Calculated properties

Calculations on Vac_Ir (q = 0) (site 1 of 5) in tetragonal Hf3TiIr12 (space group P4/mmm, tetragonal) (32-atom supercell) with r2SCAN yield a mean outward relaxation of the nearest neighbours around the defect of -0.018 Å and a max. displacement of host atoms of 0.037 Å. Calculations on the (100) surface of Pt2Au (space group I4/mmm) (5.6 Å film) with PBEsol yield a work function of 5.43 eV. Calculations on Vac_Si (q = 0) in rhombohedral Sr2CuSi (space group R3m, rhombohedral) (28-atom supercell) with HSE06 yield a density of states within about 0.4 eV of the Fermi energy of 0.530 states/eV per atom. Calculations on a neutral Sn-on-Pd antisite (site 1 of 4) in Pd9AuSn2 (space group P4/mmm) (24-atom cell) with HSE06 yield a density of states within about 0.4 eV of the Fermi energy of 0.298 states/eV per atom. With PBEsol, we obtain for the monoclinic NiNbO4(001) surface (space group C2/m, monoclinic) (6.1 Å thick film) a density of states within about 0.2 eV of the Fermi energy of 0.300 states/eV per atom, a spin polarization near the Fermi level of -17.56 % and a highest spin magnetic moment among all atomic sites of 0.831 μ_B. Calculations on a (10-10) slab of hexagonal Al2O3 (aluminium oxide) (space group P6_3/mmc, hexagonal) (7.8 Å thick film) with PBEsol yield a surface formation energy of 1.51 J/m^2. Measurements on Al2O3 (phase not stated) find a mean surface energy of 0.905 J/m² (face). Calculations on the (010) surface of Mg2ZnSi (space group Amm2) (9.7 Å film) with PBEsol yield a surface formation energy of 0.95 J/m^2. Calculations on Zn_Ga in orthorhombic TiPt2Ga (space group Pmmn, orthorhombic) (on 1 of 8 sublattice sites) with r²SCAN+D3(BJ)+SOC yield a density of states within about 0.4 eV of the Fermi energy of 0.521 states/eV per atom. Calculations on the tetragonal Ta3In(110) surface (space group P4/mmm, tetragonal) (4.8 Å thick film) with r²SCAN+D3(BJ) (remark: doubtful) yield a density of states within about 0.2 eV of the Fermi energy of 0.960 states/eV per atom. Calculations on Ge_V in L12 VCo3 (on 1 of 8 sublattice sites) with HSE06 yield a density of states within about 0.4 eV of the Fermi energy of 0.292 states/eV per atom. With mBEEF, we obtain for the trigonal Mg6PtAg2(10-11) surface (space group P-3m1, trigonal) (3.7 Å thick film) a calculated Eg of 0.00 eV. With MACE-MPA-0+D3(BJ) (machine-learned potential), we obtain for the monoclinic In3Ga2AsSb4(010) surface (space group Cm, monoclinic) (8.9 Å thick film) a surface formation energy of 0.60 J/m^2. Calculations on a (11-20) slab of rhombohedral BaSnO3 (barium metastannate) (space group R-3, rhombohedral) (8.5 Å thick film) with r²SCAN+D3(BJ) yield a surface formation energy of 0.93 J/m^2. With PBEsol, we obtain for monoclinic Nb2WMo6 (space group C2/m, monoclinic) an elastic Debye temperature θD of 430.7 K. Calculations on a neutral Zn vacancy (site 2 of 3) in Zn6S2Se3Te (space group P-4m2) (24-atom cell, from the pure elements) with MACE-MPA-0+D3(BJ) (machine-learned potential) (remark: doubtful: the cell, or its vacuum, may be too small for this result) yield an E_form of 1.87 eV. With r2SCAN, we obtain for orthorhombic TaPd2 (space group Immm, orthorhombic) a density of states within about 0.2 eV of the Fermi energy of 0.557 states/eV per atom and a mean Fermi velocity ⟨vF⟩ of 5.361 10⁵ m/s.